Simulation summary

Crystal & System & Theory & Pd–S distance [angstrom] \\
\hline
gaseous PdS⁺ & quartet, cation of: palladium monosulfide & ωB97X-D3(BJ) & 2.131 \\